Simulation summary

We ran DFT (r2SCAN) on NaLi2As (space group Fm-3m) and found that its density is 2.84 g/cm³, its energy above competing phases is 18 meV/atom and its cohesive energy is 2.49 eV/atom.
Measurements on PbS (Fm-3m) find a density of 7.61 g/cm³ (298 K) and a cohesive energy of 574.2 kJ/mol (standard enthalpy of atomisation at 298 K). We ran r2SCAN+rVV10 on galena (PbS) (space group Fm-3m) and found that its density is 7.58 g/cm³ and its cohesive energy is 3.76 eV/atom.